First-principles data

* cubic ordered AlSb0.75As0.25 (space group #215), Zn_{Al} center, chemically ordered alloy: r2SCAN+rVV10 with HSE06 band edges (remark: this method missed its lab check) highest stable charge state 0.00 e, lowest stable charge state q -1 e
* triclinic ordered GeSe0.75S0.25 (space group #2), Pt_{i} center, chemically ordered alloy: r2SCAN+rVV10 with HSE06 band edges (remark: a lower state may be missing; a further charge may be stable; a charge may not be stable) highest stable charge state 2 e, lowest stable charge state q 0.00 e
* cubic ordered AlSb0.125As0.875 (space group #216), Ge_{Sb} center, chemically ordered alloy: HSE06 (remark: not checked against measurements) highest stable charge state 0.00 e, lowest stable charge state q -1 e
* wurtzite CdSe, Ag_{i} center: DD-RSH-CAM (remark: a lower state may be missing; this method missed its lab check) highest stable charge state 1 e, lowest stable charge state q 0.00 e
* luzonite Ga0.75Al0.25As (space group #215), K_{Al} center, chemically ordered alloy: HSE06 highest stable charge state 1 e, lowest stable charge state q -2 e
* sphalerite (ZnS), Sb_{Zn} center: r2SCAN with HSE06 band edges (remark: a charge may not be stable; a further charge may be stable) highest stable charge state 3 e
* cubic ordered In0.75Al0.25As (space group #215), Au_{i} center, chemically ordered alloy: r2SCAN+rVV10 with HSE06 band edges (remark: a lower state may be missing) highest stable charge state 1 e, lowest stable charge state q 0.00 e
* LiNbO3-type TaLiO3, Pd_{Ta} center: DD-RSH-CAM (remark: a further charge may be stable; the carriers may be the host's own; a charge may not be stable) highest stable charge state 3 e
* cubic ordered Ga0.875Al0.125As (space group #216), Mo_{i} center, chemically ordered alloy: DD-RSH-CAM (remark: a lower state may be missing; a further charge may be stable; this method missed its lab check) highest stable charge state 2 e, lowest stable charge state q 0.00 e
* rock salt PbSe, Y_{Pb} center: DD-RSH-CAM (remark: a further charge may be stable; this method missed its lab check) highest stable charge state 1 e, lowest stable charge state q 0.00 e
* an adatom of Cr on free-standing monolayer 1T-PtSe2: dielectric-dependent range-separated hybrid r2SCAN most positive stable charge state 1 e, minimum stable defect charge q_min -1 e
* cubic ordered Ga0.75Al0.25P (space group #215), Mg_{Ga} center, chemically ordered alloy: HSE06 (remark: not checked against measurements) highest stable charge state 0.00 e, lowest stable charge state q -1 e
* normal spinel Al2MgO4, Pb_{Mg} center: r2SCAN with HSE06 band edges (remark: a further charge may be stable) highest stable charge state 2 e, lowest stable charge state q 0.00 e
* GaAl3P4 (space group P-43m), Re on Al's site, an ordered alloy: DD-RSH-CAM highest stable charge state 2 e, lowest stable charge state q -1 e
* Al2SbAs (space group P-4m2), interstitial Pd, an ordered alloy: DD-RSH-CAM (remark: a lower state may be missing; a further charge may be stable; this method missed its lab check) highest stable charge state 1 e, lowest stable charge state q 0.00 e
* monoclinic BiSbTe3 (space group #10), Si_{Sb} center, chemically ordered alloy: DD-RSH-CAM (remark: a charge may not be stable; a further charge may be stable; this method missed its lab check) highest stable charge state 1 e, lowest stable charge state q -1 e
* an adatom of Sb on free-standing monolayer 1T-ZrS2: dielectric-dependent range-separated hybrid r2SCAN (remark: a further charge may be stable) most positive stable charge state 2 e, minimum stable defect charge q_min -1 e
* galena (PbS) (space group #225), Sb_{S} center: HSE06 (remark: this method missed its lab check) highest stable charge state 0.00 e, lowest stable charge state q -1 e
* orthorhombic Si2CN4 (space group #41), Ba_{Si} center: r2SCAN with HSE06 band edges (remark: a further charge may be stable) highest stable charge state 0.00 e, lowest stable charge state q -2 e
* cubic ordered Mg0.25Zn0.75Se (space group #215), F_{i} center, chemically ordered alloy: r2SCAN with HSE06 band edges (remark: a lower state may be missing; a further charge may be stable) highest stable charge state 1 e, lowest stable charge state q -1 e
* adatom of Cl on free-standing monolayer ZrNCl (β): dielectric-dependent range-separated hybrid r2SCAN (remark: a further charge may be stable) most positive stable charge state 0.00 e, minimum stable defect charge q_min -1 e
* rhombohedral BaTiO3 (space group R3m), Au on Ba's site: DD-RSH-CAM (remark: the carriers may be the host's own; a charge may not be stable; this method missed its lab check) highest stable charge state 3 e
* alpha-Bi2Te3, Ru_{Bi} center: DD-RSH-CAM (remark: this method missed its lab check) highest stable charge state 0.00 e, lowest stable charge state q -1 e
* monoclinic ordered Sc0.125Al0.875N (space group #8), O_{i} center, chemically ordered alloy: HSE06 (remark: a lower state may be missing; this method missed its lab check) highest stable charge state 1 e